{"compound": "SrOsIrSe6", "space_group": "P312", "method": "PET-OMat-S (machine-learned potential)", "remark": "doubtful: it relaxed to a cell whose proportions differ from the given one's by over 8%", "modulus of rigidity (Hill average) [GPa]": 8.55, "Young's modulus (Voigt–Reuss–Hill average) [GPa]": 23.43, "stiffness matrix element C11 [GPa]": 104.5, "stiffness matrix element C12 [GPa]": 70.96, "stiffness matrix element C13 [GPa]": 38.40, "stiffness matrix element C33 [GPa]": 17.56}
{"compound": "KGaSnS4", "space_group": "I-4", "method": "PET-MAD-S 1.6 (machine-learned potential)", "modulus of rigidity (Hill average) [GPa]": 10.95, "Young's modulus (Voigt–Reuss–Hill average) [GPa]": 28.06, "stiffness matrix element C11 [GPa]": 47.34, "stiffness matrix element C12 [GPa]": 12.18, "stiffness matrix element C13 [GPa]": 14.20, "stiffness matrix element C33 [GPa]": 24.74}
{"compound": "Cu2SnS3", "space_group": "Cmc21", "method": "MACE-MPA-0 (machine-learned potential)", "modulus of rigidity (Hill average) [GPa]": 23.35, "Young's modulus (Voigt–Reuss–Hill average) [GPa]": 62.23, "Γ-point frequency of the computational cell's topmost phonon branch [cm^-1]": 325.9, "Voigt-Reuss-Hill Poisson ratio ν_VRH": 0.333, "longitudinal sound speed in the polycrystalline material [km/s]": 4.478, "aggregate shear-wave velocity VS [km/s]": 2.241, "observed": "Cu2SnS3 (high-temperature cubic, F-43m): longitudinal speed of sound = 4.95 km/s (polycrystal, ultrasonic)"}
{"compound": "orthorhombic Ga2Al2As3Sb", "space_group": "No. 42", "method": "PET-MAD-S 1.6 (machine-learned potential)", "modulus of rigidity (Hill average) [GPa]": 36.97, "Young's modulus (Voigt–Reuss–Hill average) [GPa]": 92.72, "Voigt-Reuss-Hill Poisson ratio ν_VRH": 0.254, "hardness (Vickers, empirical estimate) [GPa]": 5.583, "longitudinal sound speed in the polycrystalline material [km/s]": 4.934, "aggregate shear-wave velocity VS [km/s]": 2.834}
{"compound": "trigonal NaLi2YAs2", "space_group": "No. 164", "method": "MACE-MPA-0 (machine-learned potential)", "modulus of rigidity (Hill average) [GPa]": 39.20, "Young's modulus (Voigt–Reuss–Hill average) [GPa]": 93.98, "stiffness matrix element C11 [GPa]": 112.0, "stiffness matrix element C12 [GPa]": 29.60, "stiffness matrix element C13 [GPa]": 28.81, "stiffness matrix element C33 [GPa]": 76.68}
{"compound": "rhombohedral YGaO3", "space_group": "No. 155", "method": "PBEsol", "modulus of rigidity (Hill average) [GPa]": 64.28, "Young's modulus (Voigt–Reuss–Hill average) [GPa]": 171.6, "stiffness matrix element C11 [GPa]": 290.5, "stiffness matrix element C12 [GPa]": 149.0, "stiffness matrix element C13 [GPa]": 122.6}
{"compound": "tetragonal Fe2PtPd", "space_group": "No. 123", "method": "EAM (force field)", "modulus of rigidity (Hill average) [GPa]": 55.43, "Young's modulus (Voigt–Reuss–Hill average) [GPa]": 151.8, "stiffness matrix element C11 [GPa]": 256.1, "stiffness matrix element C12 [GPa]": 171.8, "stiffness matrix element C13 [GPa]": 178.4, "stiffness matrix element C33 [GPa]": 199.3}
{"compound": "orthorhombic ScBiO4", "space_group": "No. 65", "method": "PET-OMAD-S (machine-learned potential)", "modulus of rigidity (Hill average) [GPa]": 67.46, "Young's modulus (Voigt–Reuss–Hill average) [GPa]": 176.4, "Voigt-Reuss-Hill Poisson ratio ν_VRH": 0.307, "longitudinal sound speed in the polycrystalline material [km/s]": 5.957, "aggregate shear-wave velocity VS [km/s]": 3.140, "elastic-constant Debye temperature TD [K]": 446.1}
{"compound": "rhombohedral Al7P3AsSb3", "space_group": "No. 160", "method": "PBEsol", "modulus of rigidity (Hill average) [GPa]": 35.63, "Young's modulus (Voigt–Reuss–Hill average) [GPa]": 90.76, "stiffness matrix element C11 [GPa]": 119.8, "stiffness matrix element C12 [GPa]": 41.55, "stiffness matrix element C13 [GPa]": 36.25}
{"compound": "cubic TaCu3", "space_group": "No. 225", "method": "MACE-MPA-0 (machine-learned potential)", "modulus of rigidity (Hill average) [GPa]": 55.47, "Young's modulus (Voigt–Reuss–Hill average) [GPa]": 151.8, "stiffness matrix element C11 [GPa]": 310.6, "stiffness matrix element C12 [GPa]": 85.25, "stiffness matrix element C13 [GPa]": 180.6, "stiffness matrix element C33 [GPa]": 217.4}
{"compound": "Hg2Zn4SeTe5", "space_group": "P3m1", "method": "SOGGA", "modulus of rigidity (Hill average) [GPa]": 19.18, "Young's modulus (Voigt–Reuss–Hill average) [GPa]": 50.98, "stiffness matrix element C11 [GPa]": 75.54, "stiffness matrix element C12 [GPa]": 39.17, "stiffness matrix element C13 [GPa]": 31.05, "stiffness matrix element C33 [GPa]": 95.12}
{"compound": "Ti3Mo3Al2", "space_group": "Pmm2", "method": "MACE-MPA-0 (machine-learned potential)", "modulus of rigidity (Hill average) [GPa]": 85.00, "Young's modulus (Voigt–Reuss–Hill average) [GPa]": 219.5, "Voigt-Reuss-Hill Poisson ratio ν_VRH": 0.291, "longitudinal sound speed in the polycrystalline material [km/s]": 6.701, "aggregate shear-wave velocity VS [km/s]": 3.637, "elastic-constant Debye temperature TD [K]": 482.7}
{"compound": "Mo2AuC", "space_group": "P63/mmc", "method": "PET-OMAD-S (machine-learned potential)", "modulus of rigidity (Hill average) [GPa]": 88.46, "Young's modulus (Voigt–Reuss–Hill average) [GPa]": 235.0, "stiffness matrix element C11 [GPa]": 338.4, "stiffness matrix element C12 [GPa]": 164.3, "stiffness matrix element C13 [GPa]": 175.0, "stiffness matrix element C33 [GPa]": 345.8}
{"compound": "tetragonal Y4MnFeZn2C2", "space_group": "No. 139", "method": "PET-OMat-S (machine-learned potential)", "modulus of rigidity (Hill average) [GPa]": 57.18, "Young's modulus (Voigt–Reuss–Hill average) [GPa]": 143.4, "Γ-point frequency of the computational cell's topmost phonon branch [cm^-1]": 760.6, "Voigt-Reuss-Hill Poisson ratio ν_VRH": 0.254, "longitudinal sound speed in the polycrystalline material [km/s]": 5.532, "aggregate shear-wave velocity VS [km/s]": 3.176}
{"compound": "tetragonal MgCu2GeTe4", "space_group": "No. 121", "method": "r2SCAN", "modulus of rigidity (Hill average) [GPa]": 21.78, "Young's modulus (Voigt–Reuss–Hill average) [GPa]": 57.41, "stiffness matrix element C11 [GPa]": 72.35, "stiffness matrix element C12 [GPa]": 45.17, "stiffness matrix element C13 [GPa]": 42.74}
{"compound": "monoclinic BaBi2S3O3", "space_group": "No. 8", "method": "PBEsol", "modulus of rigidity (Hill average) [GPa]": 17.32, "Young's modulus (Voigt–Reuss–Hill average) [GPa]": 46.92, "Γ-point frequency of the computational cell's topmost phonon branch [cm^-1]": 449.4, "Voigt-Reuss-Hill Poisson ratio ν_VRH": 0.354, "longitudinal sound speed in the polycrystalline material [km/s]": 3.572, "aggregate shear-wave velocity VS [km/s]": 1.696}